M11 predicts that trigonal CsNa$_5$As$_2$ (P3m1) has a median optical transition energy of 7.608 eV.
DFT-PBEsol predicts that SnPb5S3Te2Se (Cm) has a median optical transition energy of 2.137 eV and a ΔH$_{mix}$ relative to SnPb$_5$S$_3$Te$_3$ (Cm) and SnPb$_5$S$_3$Se$_3$ (Cm) of -6.130 meV/atom.